Simulation summary

orthorhombic intermetallic La₃Mn₄Sn₄ (space group Immm, orthorhombic), (011) face / RPBE (remark: on (011), with the saddle 0.10 eV below the gas) / DFT-RPBE H₂O dissociation barrier starting from the gas-phase molecule: 0.00 eV
tetragonal Ti₄MoC₅ (titanium molybdenum carbide) (space group I4/m, tetragonal), (001) face / RPBE (remark: on (001), O next to Ti, H to C and Ti) / DFT-RPBE H₂O dissociation barrier starting from the gas-phase molecule: 0.35 eV / dissociation barrier of adsorbed H₂O (RPBE): 0.60 eV / ETS for H₂O dissociation in RPBE: 0.35 eV
orthorhombic intermetallic Y₃Ni (space group Pnma, orthorhombic), (010) face / RPBE (remark: on (010), with the saddle 0.49 eV below the gas) / DFT-RPBE H₂O dissociation barrier starting from the gas-phase molecule: 0.00 eV
orthorhombic intermetallic Co₅Ga₆ (space group Immm, orthorhombic), (001) face / RPBE (remark: on (001), O next to Ga, H to Co) / DFT-RPBE H₂O dissociation barrier starting from the gas-phase molecule: 1.00 eV / ETS for H₂O dissociation in RPBE: 1.004 eV
koutekite (Cu₅As₂), (110) face / RPBE (remark: on (110), next to Cu) / DFT-RPBE H₂O dissociation barrier starting from the gas-phase molecule: 1.07 eV / dissociation barrier of adsorbed H₂O (RPBE): 1.32 eV / ETS for H₂O dissociation in RPBE: 1.071 eV / RPBE energy of H₂O fragments coadsorbed on neighboring sites: 0.59 eV
hexagonal Hf₅Pb₃B (hafnium lead boride) (space group P6₃/mcm, hexagonal), (10-10) face / RPBE (remark: on (10−10), with the saddle 0.01 eV below the gas) / DFT-RPBE H₂O dissociation barrier starting from the gas-phase molecule: 0.00 eV
monoclinic NiPtGe₂ (nickel platinum germanide) (space group P2₁/m, monoclinic), (011) face / RPBE (remark: on (011), O next to Ge, H to Pt) / DFT-RPBE H₂O dissociation barrier starting from the gas-phase molecule: 0.66 eV / ETS for H₂O dissociation in RPBE: 0.66 eV
monoclinic Fe₈Al₂Si (iron aluminum silicide) (space group C2/m, monoclinic), (51-1) face / RPBE (remark: on (51−1), next to Fe) / DFT-RPBE H₂O dissociation barrier starting from the gas-phase molecule: 0.44 eV / dissociation barrier of adsorbed H₂O (RPBE): 0.67 eV / ETS for H₂O dissociation in RPBE: 0.44 eV / RPBE energy of H₂O fragments coadsorbed on neighboring sites: -1.16 eV
tetragonal Fe₅B₂P (space group I4/mcm, tetragonal), (001) face / RPBE (remark: on (001), next to Fe) / DFT-RPBE H₂O dissociation barrier starting from the gas-phase molecule: 0.81 eV / ETS for H₂O dissociation in RPBE: 0.81 eV / RPBE energy of H₂O fragments coadsorbed on neighboring sites: 0.20 eV
TiPtSi (space group Pnma), (210) surface / RPBE (remark: on (210), with the saddle 0.12 eV below the gas) / DFT-RPBE H₂O dissociation barrier starting from the gas-phase molecule: 0.00 eV
orthorhombic Ti₂TaC₃ (titanium tantalum carbide) (space group Immm, orthorhombic), (130) face / RPBE (remark: on (130), O next to Ta, H to C and Ta) / DFT-RPBE H₂O dissociation barrier starting from the gas-phase molecule: 0.22 eV / dissociation barrier of adsorbed H₂O (RPBE): 0.54 eV / ETS for H₂O dissociation in RPBE: 0.22 eV
orthorhombic YRu₂B₂ (yttrium ruthenium boride) (space group Fddd, orthorhombic), (111) face / RPBE (remark: on (111), with the saddle 0.45 eV below the gas) / DFT-RPBE H₂O dissociation barrier starting from the gas-phase molecule: 0.00 eV
Ni15Zn4Al (space group P4/mmm), (115) surface / RPBE (remark: on (115), O next to Al, H to Al and Ni) / DFT-RPBE H₂O dissociation barrier starting from the gas-phase molecule: 0.50 eV / dissociation barrier of adsorbed H₂O (RPBE): 0.63 eV / ETS for H₂O dissociation in RPBE: 0.50 eV
hexagonal intermetallic MgTi₅Ga₃ (space group P6₃/mcm, hexagonal), (10-10) face / RPBE (remark: on the Ti2Ga side of (10−10), with the saddle 0.26 eV below the gas) / DFT-RPBE H₂O dissociation barrier starting from the gas-phase molecule: 0.00 eV